Calculated properties

a dielectric-dependent hybrid + SOC predicts that the β-Al₀.₅In₀.₅GaO₃/β-Ga₂O₃ heterojunction grown on β-Al₀.₅In₀.₅GaO₃(010) has a CBO (β-Ga₂O₃ relative to β-Al₀.₅In₀.₅GaO₃) of -0.0196 eV, a calculated E_g(β-Al₀.₅In₀.₅GaO₃) of 4.68 eV and a calculated E_g(β-Ga₂O₃) of 4.80 eV.
HSE06 + SOC predicts that the ZnSe/ZnCdSe (Zn content 62.5%) heterojunction grown on ZnSe(001) has a CBO (Zn₀.₆₂₅Cd₀.₃₇₅Se relative to ZnSe) of -0.416 eV, a VBO (ZnSe relative to Zn₀.₆₂₅Cd₀.₃₇₅Se) of -0.0879 eV, a calculated E_g(ZnSe) of 2.32 eV and a calculated E_g(Zn₀.₆₂₅Cd₀.₃₇₅Se) of 1.82 eV.
HSE06 + SOC predicts that GaAs0.6875Sb0.3125/AlAs0.6875Sb0.3125 on GaAs(001) has a CBO (AlAs₀.₆₈₇₅Sb₀.₃₁₂₅ relative to GaAs₀.₆₈₇₅Sb₀.₃₁₂₅) of -0.0519 eV, a VBO (GaAs₀.₆₈₇₅Sb₀.₃₁₂₅ relative to AlAs₀.₆₈₇₅Sb₀.₃₁₂₅) of 0.432 eV, a calculated E_g(GaAs₀.₆₈₇₅Sb₀.₃₁₂₅) of 0.909 eV and a calculated E_g(AlAs₀.₆₈₇₅Sb₀.₃₁₂₅) of 1.29 eV.
HSE06 + SOC gives GaAs0.125Sb0.875/GaAs0.875Sb0.125 on GaAs0.5Sb0.5(110) a CBO (GaAs₀.₈₇₅Sb₀.₁₂₅ relative to GaAs₀.₁₂₅Sb₀.₈₇₅) of -0.619 eV and a calculated E_g(GaAs₀.₈₇₅Sb₀.₁₂₅) of 0.450 eV.
HSE06 + SOC gives the GaAs/In₀.₄₃₇₅Al₀.₂₅Ga₀.₃₁₂₅P heterojunction grown on GaAs(001) a CBO (In₀.₄₃₇₅Al₀.₂₅Ga₀.₃₁₂₅P relative to GaAs) of 0.261 eV, a VBO (GaAs relative to In₀.₄₃₇₅Al₀.₂₅Ga₀.₃₁₂₅P) of 0.603 eV, a calculated E_g(GaAs) of 1.30 eV and a calculated E_g(In₀.₄₃₇₅Al₀.₂₅Ga₀.₃₁₂₅P) of 2.17 eV.
HSE06 + SOC gives the InAs/In₀.₆₂₅Al₀.₃₇₅P₀.₆₈₇₅Sb₀.₃₁₂₅ heterojunction grown on InAs(110) a CBO (In₀.₆₂₅Al₀.₃₇₅P₀.₆₈₇₅Sb₀.₃₁₂₅ relative to InAs) of 0.712 eV, a VBO (InAs relative to In₀.₆₂₅Al₀.₃₇₅P₀.₆₈₇₅Sb₀.₃₁₂₅) of -0.129 eV, a calculated E_g(InAs) of 0.300 eV and a calculated E_g(In₀.₆₂₅Al₀.₃₇₅P₀.₆₈₇₅Sb₀.₃₁₂₅) of 0.883 eV.
HSE06 + SOC gives Si0.28125Ge0.71875/Ge on Ge(001) a CBO (Ge relative to Si₀.₂₈₁₂₅Ge₀.₇₁₈₇₅) of 0.113 eV, a VBO (Si₀.₂₈₁₂₅Ge₀.₇₁₈₇₅ relative to Ge) of -0.172 eV, a calculated E_g(Si₀.₂₈₁₂₅Ge₀.₇₁₈₇₅) of 0.774 eV and a calculated E_g(Ge) of 0.716 eV.
HSE06 + SOC gives the In₀.₂₅Ga₀.₇₅As₀.₈₁₂₅Sb₀.₁₈₇₅/AlGaAs (Al content 6.25%) heterojunction grown on GaAs(001) a CBO (Al₀.₀₆₂₅Ga₀.₉₃₇₅As relative to In₀.₂₅Ga₀.₇₅As₀.₈₁₂₅Sb₀.₁₈₇₅) of 0.223 eV, a VBO (In₀.₂₅Ga₀.₇₅As₀.₈₁₂₅Sb₀.₁₈₇₅ relative to Al₀.₀₆₂₅Ga₀.₉₃₇₅As) of 0.420 eV, a calculated E_g(In₀.₂₅Ga₀.₇₅As₀.₈₁₂₅Sb₀.₁₈₇₅) of 0.731 eV and a calculated E_g(Al₀.₀₆₂₅Ga₀.₉₃₇₅As) of 1.37 eV.
HSE06 + SOC predicts that the InGaSb (In content 50%)/InAsSb (Sb content 62.5%) heterojunction grown on InAs₀.₃₇₅Sb₀.₆₂₅(110) (remark: a layer has next to no gap) has a CBO (InAs₀.₃₇₅Sb₀.₆₂₅ relative to In₀.₅Ga₀.₅Sb) of -0.352 eV, a VBO (In₀.₅Ga₀.₅Sb relative to InAs₀.₃₇₅Sb₀.₆₂₅) of 0.176 eV, a calculated E_g(In₀.₅Ga₀.₅Sb) of 0.143 eV and a calculated E_g(InAs₀.₃₇₅Sb₀.₆₂₅) of -0.0327 eV.
HSE06 + SOC predicts that the CdSe/Zn₀.₄₃₇₅Cd₀.₁₈₇₅Mg₀.₃₇₅Se₀.₆₈₇₅Te₀.₃₁₂₅ heterojunction grown on Zn₀.₁₂₅Cd₀.₈₇₅Se(001) has a CBO (Zn₀.₄₃₇₅Cd₀.₁₈₇₅Mg₀.₃₇₅Se₀.₆₈₇₅Te₀.₃₁₂₅ relative to CdSe) of 0.805 eV, a VBO (CdSe relative to Zn₀.₄₃₇₅Cd₀.₁₈₇₅Mg₀.₃₇₅Se₀.₆₈₇₅Te₀.₃₁₂₅) of -0.189 eV, a calculated E_g(CdSe) of 1.37 eV and a calculated E_g(Zn₀.₄₃₇₅Cd₀.₁₈₇₅Mg₀.₃₇₅Se₀.₆₈₇₅Te₀.₃₁₂₅) of 1.99 eV.
a dielectric-dependent hybrid + SOC predicts that SrTiO3/SrGeO3 on SrTiO3(001) (remark: this method failed a lab check: barrier for electrons) has a CBO (SrGeO₃ relative to SrTiO₃) of -1.38 eV.
a dielectric-dependent hybrid + SOC predicts that the KTaO₃/PbHf₀.₇₅Ge₀.₂₅O₃ heterojunction grown on PbHf₀.₇₅Ge₀.₂₅O₃(001) (remark: this method failed a lab check: barrier for electrons) has a CBO (PbHf₀.₇₅Ge₀.₂₅O₃ relative to KTaO₃) of 0.329 eV.